Simulation summary

According to r2SCAN+rVV10, a Hf atom (bonded to 4 Cl, and to 2 O of the surface) of intact adsorbed HfCl4 on hydroxylated anatase TiO2(001), with 4.7 terminal OH per nm² (coverage 0.78 per nm²) (remark: the real surface's full reconstruction is left out) has a length of the shortest hafnium–chlorine bond of 2.34 Å, a largest bonded Hf–Cl distance of 2.52 Å, a shortest Hf–O bond length to the surface of 2.08 Å, a length of the longest bond from hafnium to surface oxygen of 2.10 Å and a vertical distance above the highest heavy atom of the adsorbate-free surface of 0.9 Å.